First-principles data

Crystal & Space group & Method & Result & experiment \\
\hline
CoNiPd2 & P2/m & PBEsol+DMFT at 600 K with a fixed double counting, paramagnetic & PM-state E$_{gap}$ (DMFT) 0.0 eV; DFT+DMFT mass enhancement factor 3.17; γ per formula unit (DMFT) 99.9 mJ/(mol K²); largest equal-time local moment along one axis in DMFT 1.94 Bohr magnetons; largest PM-state long-lived site magnetic moment along one axis calculated with DMFT 1.69 Bohr magnetons & - \\
Au$_{4}$ClP & Cmcm, #63 & r2SCAN+rVV10 & ΔH$_{f}$ -0.05 eV/atom & - \\
Mo$_{6}$Se$_{6}$Sr & P$\bar{3}$, #147 & r2SCAN+rVV10 & ρ 6.44 g/cm³; decomposition energy (negative if stable) -1 meV/atom; atomization energy per atom 4.97 eV/atom & - \\
allabogdanite (Fe$_{2}$P) & Pnma, #62 & r²SCAN & ΔH$_{f}$ -0.32 eV/atom & Fe2P (P-62m): formation enthalpy = -160.3 kJ/mol, or -0.5538 eV/atom (298 K, relative to white phosphorus) \\